Compound	Symmetry	Case	Method	N(E) within ~0.2 eV of E$_F$ [states/eV per atom]	Spin polarization near the Fermi level [%]	Largest atomic spin magnetic moment [μB]
MnB	Cmcm	(100) surface, 8.7 Å film	r2SCAN	0.500	-23.50	3.473